CdBi2 (space group P-3m1, No. 164); HSE06, intrinsic part, bands filled at 300 K; spin Hall conductivity in HSE06: 930 ħ/e S/cm; spin Hall conductivity in HSE06 with the spin along its own flow: 272 ħ/e S/cm
PdGeTe4 (space group P2/m, No. 10); HSE06, intrinsic part, bands filled at 300 K; spin Hall conductivity in HSE06: 72 ħ/e S/cm; spin Hall conductivity in HSE06 with the spin along its own flow: 149 ħ/e S/cm
Y6Ir5 (space group Immm, No. 71); HSE06, intrinsic part, bands filled at 300 K; spin Hall conductivity in HSE06: 241 ħ/e S/cm; spin Hall conductivity in HSE06 with the spin along its own flow: 230 ħ/e S/cm
Hf3GeN (space group Cmcm, No. 63); HSE06, intrinsic part, bands filled at 300 K; spin Hall conductivity in HSE06: -609 ħ/e S/cm; spin Hall conductivity in HSE06 with the spin along its own flow: 116 ħ/e S/cm
WC-type NbN; HSE06, intrinsic part, bands filled at 300 K; spin Hall conductivity in HSE06: -142 ħ/e S/cm; spin Hall conductivity in HSE06 with the spin along its own flow: 226 ħ/e S/cm
Pt3Se2 (space group R32, No. 155); HSE06, intrinsic part, bands filled at 300 K; spin Hall conductivity in HSE06: 306 ħ/e S/cm; spin Hall conductivity in HSE06 with the spin along its own flow: 101 ħ/e S/cm
HfSiAs (space group P4/nmm); HSE06, intrinsic part, bands filled at 300 K; spin Hall conductivity in HSE06: -250 ħ/e S/cm; spin Hall conductivity in HSE06 with the spin along its own flow: 50 ħ/e S/cm
Sc4SbTe3 (space group I4/mmm, No. 139); HSE06, intrinsic part, bands filled at 300 K; spin Hall conductivity in HSE06: -34 ħ/e S/cm; spin Hall conductivity in HSE06 with the spin along its own flow: 19 ħ/e S/cm
MgZn2Sb2 (space group P-3m1); HSE06, intrinsic part, bands filled at 300 K; spin Hall conductivity in HSE06: 106 ħ/e S/cm; spin Hall conductivity in HSE06 with the spin along its own flow: 48 ħ/e S/cm
Mg8Ag (space group I4/mmm, No. 139); HSE06, intrinsic part, bands filled at 300 K; spin Hall conductivity in HSE06: 127 ħ/e S/cm
Ta2AlC MAX phase (space group P63/mmc); HSE06, intrinsic part, bands filled at 300 K; spin Hall conductivity in HSE06: -520 ħ/e S/cm; spin Hall conductivity in HSE06 with the spin along its own flow: 150 ħ/e S/cm
ordered Cd0.5Zn0.5PbAs2 (space group I-4, No. 82); HSE06, intrinsic part, bands filled at 300 K; spin Hall conductivity in HSE06: 13 ħ/e S/cm; spin Hall conductivity in HSE06 with the spin along its own flow: 16 ħ/e S/cm